First-principles data

PBEsol on HSE06 geometries gives interstitial H (charge +1; 1.3 Å into the amorphous SiO2 from the interface; nearest its centre are H at 0.0 Å, O at 1.0 Å and O at 1.9 Å) in a stack of (110)Si/SiO2 structure (remark: atoms' shifts narrowly missed their lab check; one small model of the interface) a defect-induced initial-state Si 2p core-level shift for one atom 2.8 Å from the defect center of 0.57 eV, a defect-induced initial-state Si 2p core-level shift for one atom 3.0 Å from the defect center of 0.58 eV, a defect-induced initial-state O 1s core-level shift for one atom 3.1 Å from the defect center of 0.43 eV, a defect-induced initial-state O 1s core-level shift for one atom 3.2 Å from the defect center of 0.84 eV, a defect-induced initial-state O 1s core-level shift for one atom 3.4 Å from the defect center of 0.91 eV and a defect-induced initial-state Si 2p core-level shift for one atom 3.4 Å from the defect center of 0.50 eV.